Task: estimate the SCAN result for Zr5TiO3 in P31m (remark: doubtful: it includes the strain energy of another functional's geometry).
Answer: ΔH_mix relative to Ti₂O (P3̄m1) and Zr₂O (P3̄m1) 36.96 meV/atom